Computed values

rev-vdW-DF2 predicts that the dissociation step *CNH2 → *NH2 + *C on the Si-terminated (110) facet of Mo5Si3 has a TS C···N distance (bond cleavage) of 2.29 angstrom, a transition-state imaginary-mode wavenumber with immobile slab atoms, sign dropped of 276 1/cm, a net Bader charge of the adsorbate at the transition state of -1.39 e and a ZPE correction to E_a,fwd of -0.09 eV. rev-vdW-DF2 predicts that bond cleavage in CH3NH2* yielding CH3* and NH2* on the Sc/Si-terminated (010) facet of ScSi (axes chosen so that c < a < b) has a TS C···N distance (bond cleavage) of 2.17 angstrom, a transition-state imaginary-mode wavenumber with immobile slab atoms, sign dropped of 476 1/cm, a net Bader charge of the adsorbate at the transition state of -0.62 e and a ZPE correction to E_a,fwd of -0.20 eV.